Compound, System, Theory, Remark, "Core-level Pt 4f7/2 binding energy (from the Fermi level, calibrated to one measured line) [eV]", Core-level Pt 4f7/2 binding-energy shift (relative to the substrate's own line) [eV]
bare Pt(111), "surface Pt atom (bonded to 9 Pt, and to W of the adsorbate; 0.1 Å above the adsorbate-free surface's top heavy atom; Pt-Pt 2.71 to 2.93 Å, Pt-adsorbate W 2.65 Å; one of 2 alike) beside the adsorbed product of the step W(CO)5* → W(CO)4* + CO* (earlier: W(CO)6 dissociates at its bond to CO), coverage 0.94 per nm²", RPBE ΔSCF on r2SCAN+rVV10 geometries, "its lab check passed, but had no case like this; the program warned about the relaxation's electronic state; the product may have lower forms", 71.28, 0.22